Formula & Symmetry & Case & Functional & Result \\
\hline
ordered Y₃Al₀.₅Ga₀.₅N & Fm3̄m & under +4.5% shear between [110] and [001] & LDA & mean density of states in a window of roughly ±0.2 eV centred on EF 0.359 states/eV per atom; total energy per atom referenced to zero strain 8.431 meV per atom; shear stress component 2.970 GPa \\
K₂CdThTe₂S₂ & P2/m & - & PET-MAD-S 1.6+D3(BJ) (machine-learned potential) & volume per atom 31.2 A^3/atom \\
La₂CuAsS₅ & Ima2 & in the unit cell of La₂CuSbS₅ & HSE06 & average nearest-neighbor distance 2.405 angstrom; average nearest-neighbor distance at the 4-coordinate As site 2.484 angstrom \\
ordered Sr₀.₅Ca₀.₅S & R3̄m & - & PBEsol & volume per atom 24.5 A^3/atom \\
Al5N2P3 & R3m & - & PET-MAD-S 1.6+D3(BJ) (machine-learned potential) & formation energy -0.76 eV/atom \\
ordered RuRh₂In₂.₅Ga₀.₅ & I4mm & +2% [110] uniaxial strain & r2SCAN+rVV10 & mean density of states in a window of roughly ±0.4 eV centred on EF 0.379 states/eV per atom; total energy per atom referenced to zero strain 3.053 meV per atom; stress along the uniaxial loading direction (positive for tension) 3.080 GPa \\
SrCaAuGa & R3m & - & PBEsol & Debye characteristic temperature from elastic data 165.4 K \\
GaAl₃N₃As & Pm & - & r²SCAN & average nearest-neighbor distance at the 4-coordinate N site 1.988 angstrom \\